First-principles data

Crystal & Symmetry & Functional & Result \\
\hline
trigonal Fr$_2$TiF$_6$ & No. 164 & r²SCAN+U & per-atom electron population of the occupied Ti(3d) states 1.7; centre of gravity of the occupied Ti 3d states with respect to the top of the valence band -2.22 eV; per-atom electron population of the occupied F(2p) states 5.6; centre of gravity of the occupied F 2p states with respect to the top of the valence band -1.07 eV \\
BaCo2Ge2 & Fddd & r2SCAN meta-GGA & average volume per atom 19.7 Å³ per atom \\
tetragonal Y$_2$Pd$_4$ZnGa$_3$ & No. 115 & r2SCAN meta-GGA & ρλ figure of merit along the worst transport axis 22.0 ×10⁻¹⁶ Ω m² \\
monoclinic CsYCuCl$_5$ & No. 15 & HSE06 hybrid DFT & calculated minimum direct band gap 3.89 eV; calculated band gap including spin-orbit coupling 3.83 eV \\